Computed values

When Ga$_3$PNSb (Cm) is calculated with DFT (r2SCAN), the calculated band gap is 0.00 eV.